Computed values

* amorphous HfO2 with 6.7 OH/nm², reaction O-H* + Ru(EtCp)2 → O-Ru(EtCp)* + EtCpH (Ru(EtCp)2 = bis(ethylcyclopentadienyl)ruthenium) at a full inhibitor layer of aniline (bound by aniline + OH* → C6H6N* + H2O; 4.2 per nm²), 1.19 nm² slab cell, gas phase at 10 Pa: transition-state theory on HSE06-D3(BJ)//r2SCAN+rVV10 (remark: not checked against measurements; from a constrained structure, not a true saddle; one patch of a glass that a learned potential made; with estimated vibrations) Arrhenius Ea of the reaction from the adsorbed state at 250 °C 5.72 eV, log10(k/s⁻¹) from the adsorbed state at 250 °C -42.6, base-10 logarithm of the reactive sticking coefficient, 250 °C -53.9
* amorphous SiO2 with 4.1 OH/nm², reaction O-H* + MoCl5 → O-MoCl4* + HCl at a full inhibitor layer of benzotriazole (bound by benzotriazole + OH* → C6H4N3* + H2O; 2.1 per nm²), less one molecule per cell,, 1.45 nm² slab cell, gas phase at 10 Pa: transition-state theory on optB88-vdW//r2SCAN+rVV10 (remark: not checked against measurements; one patch of a glass that a learned potential made; the reference layer relaxed to a lower form; the slab has a lower form; with estimated vibrations) Arrhenius Ea of the reaction from the adsorbed state at 400 °C 0.80 eV, log10(k/s⁻¹) from the adsorbed state at 400 °C 7.2, lg(k_rev/s⁻¹), T = 400 °C 10.6, −kB d ln k_des/d(1/T) of the gaseous product at 400 °C 0.19 eV, log10 of the rate coefficient for desorption of the gaseous product in s⁻¹ at 400 °C 12.9, base-10 logarithm of the reactive sticking coefficient, 400 °C -2.5
* bare Ru(0001), reaction Ru(tmm)(CO)3 → Ru(tmm)(CO)2* + CO* (Ru(tmm)(CO)3 = tricarbonyl(trimethylenemethane)ruthenium) at a full inhibitor layer of aniline (bound by aniline → C6H6N* + ½ H2; 1.9 per nm²), less one molecule per cell,, 1.57 nm² cell, gas at 10 Pa: transition-state theory on r2SCAN+rVV10 (remark: not checked against measurements; with estimated vibrations) Arrhenius Ea of the reaction from the adsorbed state at 250 °C 0.12 eV, log10 of the prefactor of the reaction from the adsorbed state in s⁻¹ at 250 °C 13.1, log10(k/s⁻¹) from the adsorbed state at 250 °C 12.0, lg(k_rev/s⁻¹), T = 250 °C 10.7, log10 of the site-normalized forward reaction rate in s⁻¹ at 250 °C, treating the reaction as irreversible 4.2
* bare Cu(111), reaction Hf(OtBu)4 → C16H35HfO4* + H* (by C-H scission; Hf(OtBu)4 = tetrakis(tert-butoxo)hafnium), 1.48 nm² cell, gas at 10 Pa: transition-state theory on rev-vdW-DF2//r2SCAN+rVV10 (remark: this method missed its lab check on sticking probabilities) Arrhenius Ea of the reaction from the adsorbed state at 250 °C 1.18 eV, log10(k/s⁻¹) from the adsorbed state at 250 °C 1.3, lg(k_rev/s⁻¹), T = 250 °C 7.9, base-10 logarithm of the reactive sticking coefficient, 250 °C -12.4